First-principles data

| crystal | system | theory | remark | core-level Mo 3d5/2 binding energy (from the Fermi level, calibrated to one measured line) [eV] | core-level Mo 3d5/2 binding-energy shift (relative to the substrate's own line) [eV] |
|---|---|---|---|---|---|
| bare Mo(110) | surface Mo atom (bonded to 10 Mo, and to O of the adsorbate; 0.1 Å above the adsorbate-free surface's top heavy atom; one of 5 alike) beside reacted MeSO3H (split into CH3OS (on Mo), O (on Mo) and OH (on Mo)), coverage 0.89 per nm² | PBEsol ΔSCF on r2SCAN+rVV10 geometries | its lab check passed, but had no case like this; other products may be lower | 227.91 | 0.01 |